Calculated properties

| crystal | symmetry | system | theory | specific surface energy [J/m2] |
|---|---|---|---|---|
| Ca3Ga2As4 | Pnnm | (010) surface, ending in Ca over As | r2SCAN | 0.80 |